Simulation summary

Crystal	Case	Theory	Remark	Quadrupole coupling C_Q of ⁶⁷Zn [MHz]	Field-gradient asymmetry η
low-density a-InGaZnO₄ (ρ = 5.24 g/cm³)	Zn atom (neighbours O at 1.94, 1.95, 1.98 and 2.17 Å; nearest metal In at 3.10 Å; 2.6 Å from the defect) at interstitial H (charge +1; as a hydroxyl; nearest metals Ga at 2.5 Å, Ga at 2.6 Å, Zn at 2.6 Å, In at 2.7 Å and Ga at 2.9 Å)	LAK on r2SCAN geometries	such values missed their lab check; a learned potential made the glass	20.4	0.42